Computed values

Q: What does PET-OMAD-S (machine-learned potential) give for HfZrSi2O8 in C222?
A: The average volume per atom is 11.3 Å³ per atom.

Task: estimate the DFT (r2SCAN) result for IrNi₃Si₄ in R3, No. 146 (remark: doubtful: it includes the strain energy of another functional's geometry).
Answer: formation energy -0.44 eV per atom

Task: estimate the DFT (PBE) result for an atomically thin sheet of Hf₂S₂Se₄Ta.
Answer: vacuum work function 5.03 eV

Q: What does rev-vdW-DF2 give for ReTe₈Ti₃ in P6̄m2, No. 187 (at 0.5 GPa)?
A: The average volume per atom is 26.4 Å³ per atom.